First-principles data

hydroxylated monoclinic HfO2(001), with 7.6 bridging OH per nm², gain peak (mostly the O-H stretch of hydrogen-bonded OH bonded to two Hf; the higher in wavenumber of 2 such) in the infrared difference spectrum (after less before, reacting groups only, field normal to the surface, 20 cm-1 line width) of the step O-H* + HfCl4 → O-HfCl3* + HCl, 1.1 nm² cell by r2SCAN+rVV10 (remark: not checked against measurements; the product may have lower forms) → IR intensity gained per cell (single-line equivalent at equal height) 4.5 km/mol
Si(100)-(2×1), with one H on each dimer atom, gain peak (mostly the N-C stretch of CH2 bonded to C and N) in the infrared difference spectrum (after less before, reacting groups only, field normal to the surface, 20 cm-1 line width) of the step Si-H* + Hf(NEtMe)4 → Si-Hf(NEtMe)3* + HNEtMe, 1.2 nm² cell by r2SCAN+rVV10 (remark: not checked against measurements; this method's intensities are noisy on Si and Ge, and weak ones by twofold or more; the product may have lower forms) → IR intensity gained per cell (single-line equivalent at equal height) 18 km/mol
α-cristobalite SiO2(101) with 4.9 single silanols per nm², gain peak (mostly the O-H stretch of hydrogen-bonded OH bonded to Si) in the infrared difference spectrum (after less before, reacting groups only, field normal to the surface, 20 cm-1 line width) of the step O-HfCl3* + H2O → O-HfCl2(OH)* + HCl (earlier: HfCl4 binds at O-H and loses Cl as HCl), 1.6 nm² cell by r2SCAN+rVV10 (remark: not checked against measurements; the product may have lower forms) → IR intensity gained per cell (single-line equivalent at equal height) 270 km/mol
Ge(100)-2×1 saturated with one OH and one H per dimer (OH groups aligned on one side of the row), gain peak (mostly the O-H stretch of OH bonded to Ge; the lower in wavenumber of 2 such) in the infrared difference spectrum (after less before, reacting groups only, field normal to the surface, 20 cm-1 line width) of the step O-H* + HfCl4 → O-HfCl3* + HCl, slab model with a cell area of 1.3 nm² by r2SCAN+rVV10 (remark: not checked against measurements; this method's intensities are noisy on Si and Ge, and weak ones by twofold or more; the product may have lower forms) → IR intensity gained per cell (single-line equivalent at equal height) 7.9 km/mol
β-Si3N4(0001) surface terminated with 6.0 NH2 and 6.0 NH per nm², gain peak (mostly the N-H stretch of hydrogen-bonded NH bonded to two Si; the lower in wavenumber of 2 such) in the infrared difference spectrum (after less before, reacting groups only, field normal to the surface, 20 cm-1 line width) of the step N-H* + Si(nPr)Cl3 → N-Si(nPr)Cl2* + HCl, slab model with a cell area of 1.5 nm² by r2SCAN+rVV10 (remark: not checked against measurements; the product may have lower forms) → IR intensity gained per cell (single-line equivalent at equal height) 110 km/mol
OH-terminated α-Al2O3(0001) with 15.3 bridging OH nm⁻², gain peak (mostly the C-H stretch of CH3 bonded to O) in the infrared difference spectrum (after less before, reacting groups only, field normal to the surface, 20 cm-1 line width) of the step O-H* + Hf(MeCp)2Me(OMe) → O-Hf(MeCp)2(OMe)* + CH4, slab model with a cell area of 1.4 nm² by r2SCAN+rVV10 (remark: not checked against measurements; the product may have lower forms) → IR intensity gained per cell (single-line equivalent at equal height) 16 km/mol
clean Si0.25Ge0.75(001)-2×1, gain peak (mostly the Si-H stretch of SiH3 bonded to Si) in the infrared difference spectrum (after less before, reacting groups only, field normal to the surface, 20 cm-1 line width) of the step Si2H6(g) → Si2H5* + H* (at the two atoms of one dimer (bare Si and bare Si)), slab model with a cell area of 2.5 nm² by r2SCAN+rVV10 (remark: not checked against measurements; this method's intensities are noisy on Si and Ge, and weak ones by twofold or more; the product may have lower forms) → IR intensity gained per cell (single-line equivalent at equal height) 57 km/mol